| Crystal | Space group | System | Method | Remark | Result |
|---|---|---|---|---|---|
| PdNi2 | P-3m1 | - | DFT (LDA) | - | density of electronic states g(E) within roughly 0.2 eV on either side of the Fermi level 1.800 states/eV per atom; mean carrier speed at the Fermi energy 2.427 10⁵ m/s; spin polarization near E_F -77.68 %; largest on-site spin moment 0.770 Bohr magnetons |
| C2NbSi | P3m1, #156 | - | DFT (r2SCAN) | - | density of electronic states g(E) within roughly 0.2 eV on either side of the Fermi level 0.213 states/eV per atom |
| TiNbRh4 intermetallic | F-43m, #216 | constrained to the TiNbCo4 lattice | DFT-PBEsol | doubtful | density of electronic states g(E) within roughly 0.2 eV on either side of the Fermi level 1.069 states/eV per atom |
| hcp La | P63/mmc, #194 | - | DFT-PBE | doubtful | density of electronic states g(E) within roughly 0.2 eV on either side of the Fermi level 2.005 states/eV per atom |
| niobium sulfide (NbS2) | P-3m1, #164 | - | GFN1-xTB (tight binding) | - | density of electronic states g(E) within roughly 0.2 eV on either side of the Fermi level 1.105 states/eV per atom; mean carrier speed at the Fermi energy 2.090 10⁵ m/s |
| TiNi2Au intermetallic | Fm-3m, #225 | - | DFT-PBE | - | density of electronic states g(E) within roughly 0.2 eV on either side of the Fermi level 1.030 states/eV per atom; mean carrier speed at the Fermi energy 3.104 10⁵ m/s |
| ruthenium boride (Ru2B3) | P63/mmc, #194 | +2% equibiaxial strain in (10-10) | TPSS | - | density of electronic states g(E) within roughly 0.2 eV on either side of the Fermi level 0.226 states/eV per atom |
| AsIn2Sb | C222, #21 | -1.5% [100] uniaxial strain, lateral dimensions fixed | DFT (LDA) | - | density of electronic states g(E) within roughly 0.2 eV on either side of the Fermi level 0.386 states/eV per atom; strain energy 1.555 meV/atom; stress along the uniaxial loading direction (positive for tension) -1.471 GPa |
| NaCl-type SSc | - | - | DFT-PBE | - | density of electronic states g(E) within roughly 0.2 eV on either side of the Fermi level 0.541 states/eV per atom; mean carrier speed at the Fermi energy 7.139 10⁵ m/s |
| Fe2Ni intermetallic | I4/mmm, #139 | P = 1.5 GPa | DFT-PBEsol | - | density of electronic states g(E) within roughly 0.2 eV on either side of the Fermi level 0.796 states/eV per atom; mean carrier speed at the Fermi energy 3.561 10⁵ m/s; spin polarization near E_F -8.51 %; largest on-site spin moment 2.356 Bohr magnetons |
| zirconium palladium selenide (ZrPdSe4) | P2/m, #10 | - | DFT (LDA) | - | density of electronic states g(E) within roughly 0.2 eV on either side of the Fermi level 0.318 states/eV per atom |
| Co2GeNiSi | P-6m2, #187 | +3% biaxial strain in (0001), no Poisson relaxation | DFT (LDA) | - | density of electronic states g(E) within roughly 0.2 eV on either side of the Fermi level 1.060 states/eV per atom |
| MgZn intermetallic | Pm-3m, #221 | - | DFT (LDA) | - | density of electronic states g(E) within roughly 0.2 eV on either side of the Fermi level 0.307 states/eV per atom; mean carrier speed at the Fermi energy 12.93 10⁵ m/s |
| hafnium titanium niobium nitride (HfTiNb2N4) | P2/m, #10 | - | DFT-PBEsol | - | density of electronic states g(E) within roughly 0.2 eV on either side of the Fermi level 0.409 states/eV per atom |
| hafnium tungsten nitride (Hf2W3N5) | R-3m, #166 | - | optB88-vdW | - | density of electronic states g(E) within roughly 0.2 eV on either side of the Fermi level 0.493 states/eV per atom |
| titanium chromium nitride (TiCrN2) | P4/mmm, #123 | -2.4% equibiaxial strain in (110) | r²SCAN+rVV10 | - | density of electronic states g(E) within roughly 0.2 eV on either side of the Fermi level 0.265 states/eV per atom; mean carrier speed at the Fermi energy 6.549 10⁵ m/s; spin polarization near E_F -26.06 %; largest on-site spin moment 2.489 Bohr magnetons |
| tantalum tungsten telluride (TaWTe4) | - | 2D form, biaxial in-plane strain ε = -1% | MS2 | - | density of electronic states g(E) within roughly 0.2 eV on either side of the Fermi level 0.666 states/eV per atom; strain energy 2.722 meV/atom; mean normal membrane stress (tension positive) -1.071 N/m |
| cadmium telluride (CdTe) | Fm-3m, #225 | constrained to the MnTe lattice | DFT-PBE | - | density of electronic states g(E) within roughly 0.2 eV on either side of the Fermi level 0.391 states/eV per atom; mean carrier speed at the Fermi energy 6.598 10⁵ m/s |
| Pb2FeTeO6 | Fm-3m | - | DFT-PBEsol | doubtful | density of electronic states g(E) within roughly 0.2 eV on either side of the Fermi level 0.216 states/eV per atom; spin polarization near E_F -87.30 % |
| B2NAs | P-3m1 | - | DFT (r2SCAN) | - | density of electronic states g(E) within roughly 0.2 eV on either side of the Fermi level 0.248 states/eV per atom; mean carrier speed at the Fermi energy 9.321 10⁵ m/s |
| molybdenum chromium nitride (Mo3CrN4) | P-3m1, #164 | - | DFT (r2SCAN) | - | density of electronic states g(E) within roughly 0.2 eV on either side of the Fermi level 0.565 states/eV per atom |
| MoReSe4 | P-6m2 | on the lattice of MoReS4 | r²SCAN+rVV10 | - | density of electronic states g(E) within roughly 0.2 eV on either side of the Fermi level 0.436 states/eV per atom |
| platinum selenide (PtSe2) | P-3m1, #164 | constrained to the PtS2 lattice | DFT (LDA) | - | density of electronic states g(E) within roughly 0.2 eV on either side of the Fermi level 0.258 states/eV per atom |
| zirconium rhenium sulfide (ZrReS4) | P-6m2, #187 | - | DFT (LDA) | - | density of electronic states g(E) within roughly 0.2 eV on either side of the Fermi level 0.580 states/eV per atom; largest on-site spin moment 0.000 Bohr magnetons |
| strontium zirconium ruthenium oxide (Sr2ZrRuO6) | I4/m, #87 | - | DFT (LDA) | - | density of electronic states g(E) within roughly 0.2 eV on either side of the Fermi level 0.321 states/eV per atom; spin polarization near E_F -68.24 %; largest on-site spin moment 1.367 Bohr magnetons |
| strontium niobium titanium oxide (Sr2NbTiO6) | P4/mmm, #123 | +3% equibiaxial strain in (001) | DFT-PBEsol | - | density of electronic states g(E) within roughly 0.2 eV on either side of the Fermi level 0.217 states/eV per atom; strain energy 26.66 meV/atom; mean in-plane stress σ_∥ (positive = tensile) 10.67 GPa |
| Rh2NiCu intermetallic | Cm, #8 | uniaxial strain ∥ [100]: +1.5% | AM05 | - | density of electronic states g(E) within roughly 0.2 eV on either side of the Fermi level 1.491 states/eV per atom; mean carrier speed at the Fermi energy 2.068 10⁵ m/s |
| iron silicide (FeSi) | P213, #198 | constrained to the RuSi lattice | SCAN | - | density of electronic states g(E) within roughly 0.2 eV on either side of the Fermi level 0.777 states/eV per atom; spin polarization near E_F -50.87 %; largest on-site spin moment 1.879 Bohr magnetons |
| CS2Ti2 | I4/mmm, #139 | +1% biaxial strain in (001), no Poisson relaxation | LDA (VWN) | doubtful | density of electronic states g(E) within roughly 0.2 eV on either side of the Fermi level 0.297 states/eV per atom |
| cuprostibite (Cu2Sb) | - | +1.5% equibiaxial strain in (001) | DFT (LDA) | - | density of electronic states g(E) within roughly 0.2 eV on either side of the Fermi level 0.277 states/eV per atom; strain energy 3.935 meV/atom; mean in-plane stress σ_∥ (positive = tensile) 2.354 GPa |
| BiRuFe2O6 | R3 | - | DFT-PBEsol | - | density of electronic states g(E) within roughly 0.2 eV on either side of the Fermi level 0.538 states/eV per atom; spin polarization near E_F -81.11 %; largest on-site spin moment 3.555 Bohr magnetons |
| δ-Al3Pd2 | - | - | LAK | - | density of electronic states g(E) within roughly 0.2 eV on either side of the Fermi level 0.203 states/eV per atom |